r²SCAN gives cubic intermetallic MgZrRh<sub>2</sub> (space group Fm-3m) an electrons per atom (filled shells, Zr 4d) of 3.0, a band centre from the Fermi level (filled shells, Zr 4d) of -3.10 eV, an electrons per atom (filled shells, Rh 4d) of 8.5 and a band centre from the Fermi level (filled shells, Rh 4d) of -2.96 eV. r²SCAN gives TaCoGe (space group Pnma) an electrons per atom (filled shells, Ta 5d) of 4.1, a band centre from the Fermi level (filled shells, Ta 5d) of -2.95 eV, an electrons per atom (filled shells, Co 3d) of 8.0, a band centre from the Fermi level (filled shells, Co 3d) of -1.97 eV, an electrons per atom (filled shells, Ge 4s) of 1.3 and a band centre from the Fermi level (filled shells, Ge 4s) of -10.22 eV.